Simulation summary

According to r2SCAN with HSE06 band edges, a Be dopant on a Zn site (BeZn) in MgZnO2 (magnesium zinc oxide) (space group Pmc21) (ordered phase of the alloy, optimal growth conditions for incorporation, chemical potentials of -2.67 eV (Be) and 0 eV (Zn) relative to their elemental references) (remark: the host itself is unstable; the chemical potentials are unsure; not checked against measurements) has a formation energy in the +2 charge state with the Fermi level at the valence band maximum of 0.93 eV, a formation energy in the 0 charge state with the Fermi level at the valence band maximum of 0.70 eV and an energy of defect formation with the Fermi level at the gap centre of 0.70 eV.

At the HSE06 level, a Cd dopant on a C site (CdC) in Si2CN4 (silicon carbodiimide nitride) (space group Aea2) (μi = μi(pure element) for every species) (remark: not checked against measurements) shows a formation energy in the 0 charge state with the Fermi level at the valence band maximum of 3.75 eV and a formation energy in the -2 charge state with the Fermi level at the valence band maximum of 10.68 eV.

At the r2SCAN with HSE06 band edges level, Fe on Al's site in InAlP2 (space group P-4m2) (in the growth that favours it most, with chemical potentials relative to the elements of -0.14 eV for Fe and -0.74 eV for Al) (remark: not converged with the cell's size; not checked against measurements) shows a formation energy in the +1 charge state with the Fermi level at the valence band maximum of 1.45 eV.

At the r2SCAN+rVV10 with HSE06 band edges + a hydrogenic model with r2SCAN's band mass level, interstitial Li in rock-salt PbSe (space group Fm-3m) (in the growth that favours it most, with chemical potentials relative to the elements of -1.47 eV for Li) (remark: a lower state may be missing; not checked against measurements) shows a formation energy in the 0 charge state with the Fermi level at the valence band maximum of 0.92 eV.

At the r2SCAN with HSE06 band edges + a hydrogenic model with r2SCAN's band mass level, an Y dopant on a Zn site (YZn) in MgZn3Se4 (magnesium zinc selenide) (space group P-43m) (ordered phase of the alloy, optimal growth conditions for incorporation, chemical potentials of -2.95 eV (Y) and 0 eV (Zn) relative to their elemental references) (remark: not checked against measurements) shows a formation energy in the 0 charge state with the Fermi level at the valence band maximum of 2.15 eV.

At the r2SCAN with HSE06 band edges level, Be on Ga's site in Ga7AlAs8 (space group F-43m) (an ordered alloy, on the 4a site with 4 As neighbours at a mean 2.46 Å, in the growth that favours it most, with chemical potentials relative to the elements of -0.1 eV for Be and -0.6 eV for Ga) (remark: not checked against measurements) shows a formation energy in the -1 charge state with the Fermi level at the valence band maximum of 0.56 eV and an energy of defect formation with the Fermi level at the gap centre of -0.19 eV.

According to r2SCAN+rVV10 with HSE06 band edges, Se on As's site in Al2SbAs (space group P-4m2) (an ordered alloy, in the growth that favours it most, with chemical potentials relative to the elements of -1.65 eV for Se and -1.22 eV for As) (remark: not checked against measurements) has a formation energy in the +1 charge state with the Fermi level at the valence band maximum of -0.51 eV and an energy of defect formation with the Fermi level at the gap centre of 0.15 eV.

At the r2SCAN with HSE06 band edges level, S on O's site in α-Ga2O3 (space group R-3c) (in the growth that favours it most, with chemical potentials relative to the elements of 0 eV for S and -2.1 eV for O) (remark: an unsure finite-size correction; not checked against measurements) shows a formation energy in the +4 charge state with the Fermi level at the valence band maximum of -4.85 eV.

According to r2SCAN with HSE06 band edges, Cd on Ga's site in luzonite Ga3AlAs4 (space group P-43m) (an ordered alloy, in the growth that favours it most, with chemical potentials relative to the elements of -0.23 eV for Cd and -0.8 eV for Ga) (remark: not checked against measurements) has a formation energy in the -1 charge state with the Fermi level at the valence band maximum of 1.08 eV and an energy of defect formation with the Fermi level at the gap centre of 0.25 eV.

At the r2SCAN with HSE06 band edges level, Ti in an interstitial position (Ti_i) in bixbyite dysprosium oxide (dopant-favourable growth limit, μ_Ti − μ_Ti(elemental) = 0 eV) (remark: a lower state may be missing; not converged with the cell's size; the guest's 4f shell is frozen; not checked against measurements) shows a formation energy in the -1 charge state with the Fermi level at the valence band maximum of 9.63 eV.

According to r2SCAN with HSE06 band edges, an In dopant on a Zr site (InZr) in HfZrO4 (HZO) (space group Cmmm) (under the most favourable growth conditions for the dopant, Δμ_In = -2.98 eV and Δμ_Zr = -9.04 eV relative to the elemental phases) (remark: the host itself is unstable; the chemical potentials are unsure; not checked against measurements) has a formation energy in the +1 charge state with the Fermi level at the valence band maximum of 1.77 eV.

According to r2SCAN+rVV10 with HSE06 band edges, Zn on Bi's site in rhombohedral Bi2Se3 (space group R-3m) (in the growth that favours it most, with chemical potentials relative to the elements of -1.66 eV for Zn and -1.09 eV for Bi) (remark: not checked against measurements) has a formation energy in the +1 charge state with the Fermi level at the valence band maximum of 1.36 eV, a formation energy in the -1 charge state with the Fermi level at the valence band maximum of 1.03 eV and an energy of defect formation with the Fermi level at the gap centre of 0.63 eV.